Simulation summary

Calculations on the (1 1 2) surface of Y2Ge5 (Pmmn, no. 59) with PET-MAD yield a machine learning force field (MLFF) energy of nondissociative H2O adsorption at MLFF-relaxed geometries of -1.07 eV.

With DFT-r2SCAN, we obtain for Ag_i in Mg10GeTe12 (P3, no. 143) (remark: in a cell of 23 atoms) a ΔV on adding one Ag atom of 20.6 Å³.

With r²SCAN+U+rVV10, we obtain for β-silver orthomolybdate an incompressibility of 92 GPa.

Calculations on BeCdSn2P4 (I-4, no. 82) with DFT-HSE06 yield a hole Fermi surface complexity factor (HSE06) of 1.2, a mh* in the lightest direction (HSE06) of 0.39 m_e, a HSE06 hole effective mass along the heaviest direction of 0.47 m_e, a HSE06 minimum direct VB1–VB2 splitting near the VBM of 0.06 eV, an assured valence-band Fermi surface complexity factor Nv*K* from HSE06 of 1.2 and an assured HSE06 hole DOS effective mass of 0.47 m_e.

Calculations on Ba8Sr8Ca7GdMo8O47N (P1, no. 1) with DFT-r2SCAN yield a ρ of 5.45 g cm⁻³ and an energy relative to competing phases of 19 meV per atom.

With r²SCANh, we obtain for Mg11HfBeSi11As24 (P1, no. 1) an atomic volume of 23.2 Å3/atom.

Calculations on BaF2 (barium difluoride) (P-62m, no. 189) with DFT-r2SCAN yield a self-trapping energy EST of a hole of 1.58 eV and an energy of the self-trapped hole level above the valence band maximum of 4.28 eV.

Calculations on Ca3Ag8BeV16O48 (P1) with DFT-PBEsol yield an incompressibility of 57 GPa.